DFT results

Task: estimate the RPBE//rev-vdW-DF2 result for BCl3* on Ru(0001) (remark: the same calculation in rev-vdW-DF2 missed its lab check).
Answer: Ead (negative = bound) -0.31 eV and E_f [HCl(g)/BH3(g)/H2(g) reference] -2.44 eV

Task: estimate the RPBE-D3//r²SCAN+rVV10 result for amorphous SiO2 with 2.1 OSiMe3 and 2.1 OH per nm², with adsorbed NH2 (non-dissociative adsorption, θ = 0.69 nm⁻²) (remark: not checked against measurements; distant slab atoms move, so it may depend on the cell's size; one small patch, and a learned potential made the glass; the surface is metastable, as it has a lower form; at best metastable, as a reacted form is lower in r2SCAN+rVV10).
Answer: energy of adsorption, negative when adsorption is favorable -0.48 eV

Task: estimate the RPBE//rev-vdW-DF2 result for AlCpCl2 adsorbed on Al/Ir-terminated IrAl(110) (remark: the same calculation in rev-vdW-DF2 missed its lab check).
Answer: Ead (negative = bound) -1.33 eV and E_form using solid Al and CH4, HCl and H2 gases as references 3.10 eV

Task: estimate the ωB97M-V//r²SCAN+rVV10 result for SiMe3(NEt2) adsorbed on β-Si3N4(0001) with 6.0 NH2 and 6.0 NH per nm² (non-dissociative adsorption, θ = 0.67 nm⁻²) (remark: not checked against measurements).
Answer: energy of adsorption, negative when adsorption is favorable -0.68 eV

Task: estimate the r²SCAN+rVV10 result for HF on a Ge(100)-(2×1) slab whose dimers each hold one OH and one H, with all OH on the same side of the row (non-dissociative adsorption, θ = 0.78 nm⁻²) (remark: not checked against measurements).
Answer: energy of adsorption, negative when adsorption is favorable -0.81 eV

Q: What does r²SCAN+rVV10 give for Ta(NtBu)(NEt2)3 adsorbed on Mo(110), with half a layer of O in threefold hollows (2×1) (non-dissociative adsorption, θ = 0.55 nm⁻²) (remark: not checked against measurements)?
A: The energy of adsorption, negative when adsorption is favorable is -2.26 eV.

Q: What does RPBE-D3//r²SCAN+rVV10 give for MoO2Cl2 adsorbed on chlorinated rutile TiO2(110), with 2.6 terminal Cl and 2.6 bridging Cl per nm² (coverage 0.87 per nm², intact) (remark: not checked against measurements; depends on the slab's thickness)?
A: The energy of adsorption, negative when adsorption is favorable is -1.13 eV.

Task: estimate the RPBE-D3//r²SCAN+rVV10 result for aminated m-HfO2(001) (3.8 bridging NH2, 3.8 bridging OH per nm²) with adsorbed CF2 (non-dissociative adsorption, θ = 0.95 nm⁻²) (remark: not checked against measurements; the surface is metastable, as it has a lower form; at best metastable, as a reacted form is lower in r2SCAN+rVV10; a bond of the surface opens).
Answer: energy of adsorption, negative when adsorption is favorable -1.22 eV

Task: estimate the r²SCAN+rVV10 result for O3 on hydroxylated α-Al2O3(0001) with 15.3 bridging OH per nm² (non-dissociative adsorption, θ = 0.73 nm⁻²) (remark: not checked against measurements; the gap nearly closes, so it's sensitive to the cell and method).
Answer: energy of adsorption, negative when adsorption is favorable -0.46 eV

Q: What does HSE06-D3//r²SCAN+rVV10 give for MoO2Cl2 on clean Si(100)-p(2×2) with buckled dimers (non-dissociative adsorption, θ = 0.85 nm⁻²) (remark: the same calculation in r2SCAN+rVV10 missed its lab check; at best metastable, as a reacted form is lower in r2SCAN+rVV10)?
A: The energy of adsorption, negative when adsorption is favorable is -3.43 eV.

Q: What does HSE06-D3//r²SCAN+rVV10 give for SiH3(NMe2) adsorbed on hydroxylated wurtzite ZnO(0001), with 5.6 bridging OH per nm² (non-dissociative adsorption, θ = 0.92 nm⁻²) (remark: not checked against measurements; the slab has an unscreened polarization field; a bond of the surface opens)?
A: The energy of adsorption, negative when adsorption is favorable is -1.91 eV.

Q: What does rev-vdW-DF2 give for N2H4 on the bare TiN(100) surface (non-dissociative adsorption, θ = 0.86 nm⁻²) (remark: the same calculation in r2SCAN+rVV10 missed its lab check; the program warned about an electronic state)?
A: The energy of adsorption, negative when adsorption is favorable is -1.10 eV.

Task: estimate the RPBE-D3//r²SCAN+rVV10 result for SiMe3Cl adsorbed on bare monoclinic ZrO2(-111) (non-dissociative adsorption, θ = 0.75 nm⁻²) (remark: not checked against measurements; at best metastable, as a reacted form is lower in r2SCAN+rVV10).
Answer: energy of adsorption, negative when adsorption is favorable -0.64 eV

Q: What does ωB97M-V//r²SCAN+rVV10 give for (benzene)(1,3-cyclohexadiene)ruthenium adsorbed on amorphous Si2N2O with 1.7 NH2, 3.4 OH and 3.4 NH per nm² (non-dissociative adsorption, θ = 0.85 nm⁻²) (remark: not checked against measurements; one small patch, and a learned potential made the glass; the surface is metastable, as it has a lower form)?
A: The energy of adsorption, negative when adsorption is favorable is -1.00 eV.

Q: What does r²SCAN+rVV10//rev-vdW-DF2 give for O2 adsorbed on Ir(211) (remark: the same calculation in rev-vdW-DF2 missed its lab check)?
A: The Ead (negative = bound) is -2.52 eV and the formation energy referenced to gas-phase H2O and H2 is 2.44 eV.

Q: What does rev-vdW-DF2 give for WCl5 on tetragonal WSi2(112) with Si termination (remark: this method missed its lab check)?
A: The Ead (negative = bound) is -2.90 eV and the E_form (ref. W(s), HCl(g), H2(g)) is -3.60 eV.